First-principles data

At the DFT-r2SCAN level, SrPbNb2O6 (space group Fm-3m) shows a DOS within ~0.4 eV of EF of 0.316 states/eV per atom.

According to DFT-r2SCAN, the point defect Al_Si^× in SrAlSi (space group P-6m2) (24-atom supercell) has a DOS within ~0.4 eV of EF of 0.353 states/eV per atom.

At the DFT-r2SCAN level, Fe3CoNi4B4 (space group Amm2) shows a DOS within ~0.4 eV of EF of 0.584 states/eV per atom, a spin polarization near EF of -42.47 %, a maximum local spin moment of 2.598 μ_B and an energy of mixing ΔE_mix (reference states: FeNiB and CoNiB, both in space group Fmmm) of -10.04 meV/atom.

According to DFT-PBE, CuAu7 (space group Fm-3m) has a DOS within ~0.4 eV of EF of 0.300 states/eV per atom.

According to DFT (LDA), Ir5Sn7 (space group I4mm) (remark: doubtful) has a DOS within ~0.4 eV of EF of 0.380 states/eV per atom.

At the DFT (LDA) level, the point defect Ba_Sr in SrZrB4C4 (space group P4/m) (1 in every 4 substituted) shows a DOS within ~0.4 eV of EF of 0.119 states/eV per atom.

According to DFT (LDA), YSc2N3 (space group P-3m1) has a DOS within ~0.4 eV of EF of 0.044 states/eV per atom.

According to DFT-r2SCAN, TaNb3PN3 (space group Pm) (remark: doubtful: the average over energy may be far from the value at the Fermi level itself, and can even change the other way) has a DOS within ~0.4 eV of EF of 0.125 states/eV per atom.

At the LAK level, ordered In0.5Al0.5P0.5Sb0.5 (space group P3m1) shows a DOS within ~0.4 eV of EF of 0.052 states/eV per atom.

At the PBE+D3(BJ) level, the point defect H_i^× in 2H-tantalum disulfide (space group P63/mmc) (24-atom supercell) shows a DOS within ~0.4 eV of EF of 0.511 states/eV per atom.

According to DFT-PBE, TiNbC2 (space group R-3m) has a DOS within ~0.4 eV of EF of 0.319 states/eV per atom.

At the DFT-r2SCAN level, the point defect Vac_N^× (next to 3 Ti and 3 Zr) in ordered Zr0.5Ti0.5N (space group R-3m) (32-atom supercell) shows a DOS within ~0.4 eV of EF of 0.360 states/eV per atom.

At the BLYP level, the point defect Ir_Mn^× in half-Heusler IrMnSb (24-atom supercell) shows a DOS within ~0.4 eV of EF of 0.481 states/eV per atom, a spin polarization near EF of 41.74 %, a net spin magnetization integrated over the cell of 24.23 μ_B and a maximum local spin moment of 3.547 μ_B.

According to AM05, Pt (platinum) (space group Fm-3m) (remark: doubtful) has a DOS within ~0.4 eV of EF of 1.559 states/eV per atom.

According to revTPSS, ordered W0.5Mo0.5O2 (space group Cmmm) has a DOS within ~0.4 eV of EF of 0.320 states/eV per atom.

At the DFT-r2SCAN level, Zr substituting for Ti in TiSi (space group Cmmm) (25% Zr) shows a DOS within ~0.4 eV of EF of 0.510 states/eV per atom.